First-principles data

crystal & space group & theory & mean electronic relative permittivity & long-wavelength refractive index (mean over directions) & birefringence (extraordinary less ordinary index) \\
\hline
Al2AgAuO4 & P-6m2 & AK13 & 5.938 & 2.437 & -0.274 \\